DFT results

According to optB86b-vdW, orthorhombic InS (Pnnm) (remark: doubtful: it includes the strain energy of another functional's geometry) has a formation energy of -0.6 eV/atom. In the lab, it shows a formation enthalpy of -0.716 eV/atom (298 K). According to PBE+D3(BJ), a two-dimensional crystal of NbSnS₄ (P2/m) (1L) has a cleavage energy of 0.4 J/m^2. According to DFT-PBEsol, IrPtGeSi (Pmn2₁) has an average DOS within approximately ±0.2 eV of the Fermi level of 0.141 states/eV per atom. At the SCAN level, VWN₂ (Pmm2) (remark: doubtful: it includes the strain energy of another functional's geometry) shows a formation energy of -0.8 eV/atom. At the SevenNet-l3i5+D3(BJ) (machine-learned potential) level, a neutral O vacancy (site 6 of 8) in ZrTi3O8 (P1) (24-atom cell, from the pure elements) shows a ΔE_f of 5.1 eV. According to DFT-PBE, the (110) face of diamond-cubic Ge (Fd-3m) (film thickness: 6.1 Å, termination: H) has an E_vac − E_VBM of 4.6 eV. According to HSE06@PBE, N substituting for O in ZrO2 (P-3m1) (5.56% N) has a computed largest spacing between adjacent energy levels near the Fermi level of 2.521 eV, a computed energy gap between occupied and unoccupied states of 1.818 eV, a total magnetization of the cell of 1 μ_B and a max. atomic spin moment m_s of 0.260 μ_B. Experiment gives undoped ZrO2 (phase not stated) a band gap of 5.6 eV. At the B3LYP level, a neutral silicon vacancy (site 3 of 5) in GeSi₅C₆ (P3m1) (supercell of 48 atoms) (remark: doubtful) shows a computed largest spacing between adjacent energy levels near the Fermi level of 1.358 eV. At the DFT-PBE level, a thin film exposing the (0001) face of VSi₂ (thickness ~11 Å, Ti replacing the outermost V atoms) (remark: doubtful) shows an average DOS within approximately ±0.2 eV of the Fermi level of 0.744 states/eV per atom. According to DFT-r2SCAN, Zn substituting for Ga (next to 4 Sb) in In2Ga4P3Sb3 (Pmm2) (1 in 8) has an energy of substitution of 0.3 eV. According to SevenNet-0 (machine-learned potential), ordered Si₁.₅Sn₀.₅C (P3m1) has a C44 of 30.94 GPa. According to DFT-PBE, iodine incorporated on the sulfur sublattice in a sheet of GeS (1 in every 16 substituted) has a work function φ of 3.4 eV. According to DFT-PBEsol, a neutral iodine vacancy in a sheet of LaCI (relative to the pure elements, supercell of 24 atoms) has a ΔE_f of 2.8 eV. At the DFT-PBE level, a neutral indium-on-copper antisite defect (site 1 of 2) in Cu₂InGaS₄ (I-4) (relative to the pure elements, supercell of 32 atoms) shows a ΔE_f of 2.1 eV. According to DFT-HSE06, the (010) surface of MgCdZn2S4 (Cm) (5.9 Å film) has an electron affinity of 3.2 eV. At the DFT-PBEsol level, iron incorporated on the platinum sublattice in Sr₄PtO₆ (R-3c) (1 in every 4 substituted) shows a total magnetization of the cell of 2 μ_B and a max. atomic spin moment m_s of 1.744 μ_B. According to DFT-PBEsol, indium incorporated on the zinc sublattice (site 1 of 4) in MgBeZn₄Se₆ (P3m1) (1 in every 12 substituted) has a cell parameter a of 3.978 Å, a c-axis length of 19.77 Å, an average distance from the dopant site to its 4 nearest neighbors of 2.711 Å and a change in average atomic volume of 2.288 %. According to DFT-r2SCAN, tin incorporated on the germanium sublattice in B20 RhGe (P2₁3) (1 in every 16 substituted) has a cell parameter a of 4.924 Å, an average distance from the dopant site to its 13 nearest neighbors of 2.890 Å and a change in average atomic volume of 1.154 %. According to DFT-PBEsol, the (111) surface of L12 TiCo3 (Pm-3m) (8.2 Å film) has a work function φ of 4.9 eV. According to SevenNet-l3i5 (machine-learned potential), LaYNb2O8 (C2) has a bulk modulus of 111 GPa. According to DFT-PBEsol, the (11-20) face of Ti₂ZrCN₂ (P3m1) (4.6 Å thick film) has a work function φ of 3.5 eV. At the r2SCAN+rVV10 level, a two-dimensional crystal of BN (P-6m2) (2-layer slab) shows a cleavage energy of 0.4 J/m^2. According to DFT (LDA), GaAl₂N₂As (I-4m2) has a cell parameter a of 3.375 Å, a c-axis length of 14.57 Å, a density of 4.535 g cm⁻³, an average nearest-neighbor distance of 2.018 Å and a minimum atomic pair distance r_min of 1.943 Å. According to PBE+D3, the (10-10) surface of MgZnO2 (R-3m) (4.4 Å film) (remark: doubtful: it includes the strain energy of another functional's geometry) has a surface energy γ of 2.2 J/m^2.